formula & space group & system & functional & site spin magnetisation (Voronoi-cell integration) [electrons] \\
\hline
diamond cubic Si & - & interstitial carbon neighboring interstitial carbon, charge -1, spin 1/2, about Cs symmetry, nucleus: Si with 4 Si at 2.32 to 2.36 Å, 3.43 Å from the atom with the most spin, mean of 2 alike & PBEsol on HSE06 geometries & 0.045 \\
4H-SiC & P63mc, no. 186 & substitutional boron impurity at the silicon site neighboring interstitial hydrogen, 4H polytype, charge -1, spin 1/2, on the hexagonal site of Si, about C3v symmetry, nucleus: C with 4 Si at 1.88 to 1.89 Å, 3.55 Å from the atom with the most spin, mean of 3 alike & r2SCAN on HSE06 geometries & 0.003 \\
monoclinic HfO2 & P21/c & N on O's site next to Si on Hf's site, charge +2, spin 1/2, on the O site with 3 Hf at a mean 2.08 Å, about C1 symmetry, nucleus: Si with 4 O at 1.71 to 1.78 Å and 1 N at 1.82 Å, part of the defect, 1.82 Å from the atom with the most spin & PBEsol on HSE06 geometries & 0.000 \\
alpha-quartz SiO2 & P3221 & interstitial Pt, charge +1, spin 1/2, about C2 symmetry, nucleus: Si with 4 O at 1.60 to 1.64 Å, 3.28 Å from the atom with the most spin, mean of 2 alike & HSE06 & 0.000 \\